First-principles data

crystal & symmetry & theory & result \\
\hline
AgBi2F8 & C2/m & r2SCAN & average Bader charge of Ag 1.29 e; average Bader charge of Bi 2.28 e; average Bader charge of F -0.73 e \\
SrSn2P2 & P-3m1 & r2SCAN+rVV10 & average Bader charge of Sr 1.40 e; average Bader charge of Sn 0.64 e; average Bader charge of P -1.34 e \\
LaCu2In2 & I4/mmm & r2SCAN & average Bader charge of La 1.55 e; average Bader charge of Cu -0.63 e; average Bader charge of In -0.15 e \\
Ca3Cu2Ga4 & C2/m & r2SCAN & average Bader charge of Ca 1.37 e; average Bader charge of Cu -0.67 e; average Bader charge of Ga -0.70 e \\
SrAg & Cmcm & r2SCAN & average Bader charge of Sr 1.29 e; average Bader charge of Ag -1.29 e \\
FeNi6Zn2 & P-62m & r2SCAN & average Bader charge of Fe 0.40 e; average Bader charge of Ni -0.14 e; average Bader charge of Zn 0.21 e \\
HoVO3 & Pnma & r2SCAN+U & average Bader charge of Ho 2.19 e; average Bader charge of V 1.93 e; average Bader charge of O -1.37 e \\
cubic Sr2NiWO6 & - & r2SCAN+U & average Bader charge of Sr 1.65 e; average Bader charge of Ni 1.39 e; average Bader charge of W 3.17 e; average Bader charge of O -1.31 e \\
Cs3PaSe4 & Cmmm & r2SCAN+rVV10 & average Bader charge of Cs 0.78 e; average Bader charge of Pa 2.18 e; average Bader charge of Se -1.13 e \\
BaLa3Al2 & Pmc21 & r2SCAN & average Bader charge of Ba 0.79 e; average Bader charge of La 0.88 e; average Bader charge of Al -1.71 e \\
Hf2Ir2Sn & P4/mbm & r2SCAN & average Bader charge of Hf 1.77 e; average Bader charge of Ir -1.73 e; average Bader charge of Sn -0.07 e \\
HgMn3Cl8 & R-3m & r2SCAN+U+rVV10 & average Bader charge of Hg 0.95 e; average Bader charge of Mn 1.45 e; average Bader charge of Cl -0.66 e \\
MgZr7 & Fm-3m & r2SCAN & average Bader charge of Mg 1.39 e; average Bader charge of Zr -0.20 e \\
Y5Os2O12 & C2/m & r2SCAN & average Bader charge of Y 2.25 e; average Bader charge of Os 2.08 e; average Bader charge of O -1.28 e \\
Sc3NiRh2 & P4/mmm & r2SCAN & average Bader charge of Sc 1.54 e; average Bader charge of Ni -1.42 e; average Bader charge of Rh -1.60 e \\
La2Ag4Al5 & Fmmm & r2SCAN & average Bader charge of La 1.48 e; average Bader charge of Ag -1.42 e; average Bader charge of Al 0.54 e \\
BaMg9Au2 & I41/amd & r2SCAN & average Bader charge of Ba 1.09 e; average Bader charge of Mg 0.88 e; average Bader charge of Au -4.49 e \\
Mo4Co3 & P6/mmm & r2SCAN & average Bader charge of Mo 0.27 e; average Bader charge of Co -0.36 e \\
Pd6SnSbTe & I4mm & r2SCAN & average Bader charge of Pd -0.26 e; average Bader charge of Sn 0.85 e; average Bader charge of Sb 0.51 e; average Bader charge of Te 0.18 e \\
GdF3 & Pnma & r2SCAN & average Bader charge of Gd 2.38 e; average Bader charge of F -0.79 e \\
Y6As2PSe3 & C2/m & r2SCAN & average Bader charge of Y 1.78 e; average Bader charge of As -1.97 e; average Bader charge of P -2.11 e; average Bader charge of Se -1.53 e \\
Y4SnCBi & Cmcm & r2SCAN & average Bader charge of Y 1.61 e; average Bader charge of Sn -2.21 e; average Bader charge of C -2.34 e; average Bader charge of Bi -1.91 e \\
Ba3Rh2Au2 & C2/m & r2SCAN & average Bader charge of Ba 1.24 e; average Bader charge of Rh -0.78 e; average Bader charge of Au -1.08 e \\
W2SeS3 & P-6m2 & r2SCAN+rVV10 & average Bader charge of W 1.38 e; average Bader charge of Se -0.56 e; average Bader charge of S -0.73 e \\